## Ca4OF6 (P42/nmc)
DFT-r2SCAN results
magnetization M: 0.00 μ_B/atom